Within r2SCAN, Zr5Co4Ni (P4/mmm) is found to have a net spin moment of 0.0 μ_B/atom. Within r2SCAN, Fe2Co5 (C2/m) is found to have a calculated density of 8.59 g/cc, an E_compound − E_competing phases of 11 meV atom⁻¹, a cohesive energy Ec of 4.82 eV/atom and a N(EF) of 0.70 per eV per atom. Within r²SCAN+rVV10, the (0001) surface of Mg2Ga2S5 (P-3m1) is found to have an ionization energy of 5.8 eV. MoZn5 (Immm) was studied in r2SCAN, where its bulk modulus B equals 127 GPa. Within the study of a defect in HSE06 (with r²SCAN's lattice and size correction), V on Ge's site in Be2Ge2As3P (C2) is found to have an EA − E_VBM of the defect (HSE06) of 0.07 eV and a HSE06 depth of the defect's deepest level from the nearer band edge of 0.07 eV. Within the study of adsorption in HSE06+D4 (starting from r²SCAN's structures), the (010) facet of TiTa2Mo (Immm) is found to have a hydrogen adsorption energy E_ads at the HSE06-D4 level of -1.24 eV. MnFe5Al4 (Pmmm) was studied in r2SCAN, where its net spin moment equals 0.0 μ_B/atom. Rb2SnSi3O9 (P63/m) was studied in r²SCAN+rVV10, where its net spin moment equals 0.0 μ_B/atom. A substitutional Ag impurity at the Al site (Ag_Al) in CuAu-I InAlAs2 was studied in the study of a defect in DD-RSH-CAM (in r²SCAN+rVV10's lattice), where its EA − E_VBM of the defect (DD-RSH-CAM) equals 0.47 eV and its distance of the deepest charge transition level from the closer band edge, calculated with DD-RSH-CAM equals 0.78 eV. Ti4MoN4 (I4/m) was studied in r2SCAN, where its volume equals 10 Å3/atom. Within r²SCAN+rVV10, Na2Cd(SO4)2 (C2/c) is found to have an interband spacing to the next-higher band at the electron band edge of 1.51 eV, a minimum energy spacing between the highest and second-highest valence bands near the band edge of 0.00 eV, a smallest principal effective mass of holes of 2.25 mₑ, a mh* along the heaviest direction of 8.57 mₑ, a splitting between the spin-up and spin-down valence band maxima of 0.00 eV and a separation ΔE between the top valence band and the next lower band at the hole band edge of 0.21 eV. Within r²SCAN+U, a neutral Ni vacancy defect (Vac_Ni) in spinel Ni2GeO4 is found to have a ΔM_tot per vacancy of 2.43 Bohr magnetons.